{"compound": "Σ3 (55-7)/(-1-13)[1-10] asymmetric tilt grain boundary in fcc Rh", "method": "PBEsol + Landauer transport", "remark": "the same calculation in r2SCAN missed its lab check", "area-specific resistance [fΩ m²]": 0.362, "⟨R⟩ for electrons impinging from the (55-7) grain [%]": 43.9, "⟨R⟩ for electrons impinging from the (-1-13) grain [%]": 46.8, "conductance per area from the Landauer formula [×10¹⁵ S/m²]": 1.250}
{"compound": "asymmetric 61.9° grain boundary (1 -5 5)/(-7 -1 1) (Σ17) in bcc Mo", "method": "LAK + Landauer transport", "remark": "the same calculation in r2SCAN missed its lab check; a form of nearly equal energy has another resistance", "area-specific resistance [fΩ m²]": 1.02, "⟨R⟩ for electrons impinging from the (1 -5 5) grain [%]": 53.1, "⟨R⟩ for electrons impinging from the (-7 -1 1) grain [%]": 55.8, "conductance per area from the Landauer formula [×10¹⁵ S/m²]": 0.5308}
{"compound": "B1/fcc heterointerface with TaC(001) ∥ Rh(111)", "system": "bottom layer named first, 3:5 surface-cell coincidence, residual strain ≤ 2.2%, close-packed rows at 14° to those of the preceding crystal", "method": "PBEsol + Landauer transport", "remark": "the same calculation in r2SCAN missed its lab check on sharp joins of pure metals; an idealized interface", "area-specific resistance [fΩ m²]": 1.29, "average reflected fraction of electrons incident from the lower TaC crystal [%]": 47.8, "average reflection probability R for electrons incident from the upper Rh side [%]": 78.2, "conductance per area from the Landauer formula [×10¹⁵ S/m²]": 0.4877}
{"compound": "Σ3 (771)/(113)[1-10] asymmetric tilt grain boundary in fcc Ir", "method": "LAK + Landauer transport", "remark": "the same calculation in r2SCAN missed its lab check", "area-specific resistance [fΩ m²]": 0.327, "⟨R⟩ for electrons impinging from the (771) grain [%]": 39.0, "⟨R⟩ for electrons impinging from the (113) grain [%]": 39.8, "conductance per area from the Landauer formula [×10¹⁵ S/m²]": 1.204}
{"compound": "Σ59 (553)[1-10] symmetric tilt grain boundary in fcc Au", "method": "PBEsol+SOC + Landauer transport", "remark": "the same calculation in r2SCAN missed its lab check", "area-specific resistance [fΩ m²]": 0.330, "mean electron reflection probability [%]": 22.1, "conductance per area from the Landauer formula [×10¹⁵ S/m²]": 0.6695}
{"compound": "(314) twin in C11b-type MoSi2", "method": "r2SCAN + Landauer transport", "remark": "this method missed its lab check on pure metals' clean boundaries; sensitive to the cell, as the crystal has few channels; may not be converged", "area-specific resistance [fΩ m²]": 13.1, "mean electron reflection probability [%]": 62.9, "conductance per area from the Landauer formula [×10¹⁵ S/m²]": 0.04806}
{"compound": "heterostructure of two (110)-oriented body-centered cubic molybdenum leads separated by 4 atomic planes of (001)-oriented TaN in the rock-salt structure", "system": "lowest layer named first, shared in-plane supercell holding 7:5:7 surface cells, peak strain 0.9%, angle between close-packed rows across the lower interface 9°, across the upper 9°", "method": "r2SCAN + Landauer transport", "remark": "this method missed its lab check on sharp joins of pure metals; an idealized interface", "area-specific resistance [fΩ m²]": 4.89, "mean electron reflection probability [%]": 85.1, "conductance per area from the Landauer formula [×10¹⁵ S/m²]": 0.1739}
{"compound": "Al substituting for Ru at the asymmetric 35.4° grain boundary (1 -4 1)/(-11 -4 5) (Σ27) in CsCl-type RuAl", "system": "lowest arrangement found, 1.77 antisite atoms per nm²", "method": "LAK + Landauer transport", "remark": "the same calculation in r2SCAN missed its lab check on pure metals' clean boundaries", "area-specific resistance [fΩ m²]": 1.69, "⟨R⟩ for electrons impinging from the (1 -4 1) grain [%]": 68.5, "⟨R⟩ for electrons impinging from the (-11 -4 5) grain [%]": 69.6, "conductance per area from the Landauer formula [×10¹⁵ S/m²]": 0.4098}
{"compound": "the L12 Al3Sc(111) / 1 atomic plane of rock-salt TiN(001) / L12 Al3Sc(111) junction", "system": "listed from the bottom up, matched at 3:10:3 surface cells, strained by up to 2.3%, close-packed rows parallel, the two leads aligned", "method": "PBEsol + Landauer transport", "remark": "the same calculation in r2SCAN missed its lab check on sharp joins of pure metals; an idealized interface", "area-specific resistance [fΩ m²]": 1.67, "mean electron reflection probability [%]": 47.7, "conductance per area from the Landauer formula [×10¹⁵ S/m²]": 0.2852}
{"compound": "Σ33 (441)[1-10] symmetric tilt grain boundary in CsCl-type IrAl", "method": "r2SCAN + Landauer transport", "remark": "this method missed its lab check on pure metals' clean boundaries; may not be converged", "area-specific resistance [fΩ m²]": 7.98, "mean electron reflection probability [%]": 71.2, "conductance per area from the Landauer formula [×10¹⁵ S/m²]": 0.08919}
{"compound": "the Σ3 (441)/(225)[1-10] asymmetric tilt grain boundary in bcc W", "method": "PBEsol + Landauer transport", "remark": "the same calculation in r2SCAN missed its lab check", "area-specific resistance [fΩ m²]": 1.43, "⟨R⟩ for electrons impinging from the (441) grain [%]": 55.9, "⟨R⟩ for electrons impinging from the (225) grain [%]": 57.4, "conductance per area from the Landauer formula [×10¹⁵ S/m²]": 0.3956}
{"compound": "the asymmetric 50° grain boundary (-3 0 1)/(-5 -1 8) in C11b WSi2", "method": "r2SCAN + Landauer transport", "remark": "this method missed its lab check on pure metals' clean boundaries; a lower structure may exist; sensitive to the cell, as the crystal has few channels", "area-specific resistance [fΩ m²]": 61.1, "⟨R⟩ for electrons impinging from the (-3 0 1) grain [%]": 89.1, "⟨R⟩ for electrons impinging from the (-5 -1 8) grain [%]": 90.4, "conductance per area from the Landauer formula [×10¹⁵ S/m²]": 0.01469}